Nb₃Ru₆InGa₂ (Immm); PET-OMAD-S (machine-learned potential); G_VRH 112.3 GPa; VRH Young's modulus 289.1 GPa; ω_max(Γ) of the simulation cell 249.7 cm-1; mixing enthalpy with respect to Fm3̄m NbRu₂Ga and Fm3̄m NbRu₂In 6.176 meV/atom; Poisson's ratio (Voigt–Reuss–Hill average) 0.288; longitudinal wave velocity of the polycrystalline aggregate 5.947 km/s
TaZrCN (P6₃mc); MACE-MPA-0 (machine-learned potential); G_VRH 123.4 GPa; VRH Young's modulus 322.4 GPa; C11 471.9 GPa; C12 159.2 GPa; C13 185.9 GPa; C33 492.4 GPa
YRhF₆ (R3̄); SevenNet-0 (machine-learned potential); G_VRH 18.71 GPa; VRH Young's modulus 44.07 GPa; C11 39.84 GPa; C12 1.38 GPa; C13 21.16 GPa; C33 57.65 GPa
YInO3 (Pnma); MACE-MPA-0 (machine-learned potential); G_VRH 55.90 GPa; VRH Young's modulus 148.8 GPa; Poisson's ratio (Voigt–Reuss–Hill average) 0.331; longitudinal wave velocity of the polycrystalline aggregate 5.963 km/s; S-wave velocity of the polycrystalline material 2.994 km/s; Debye characteristic temperature from elastic data 420.8 K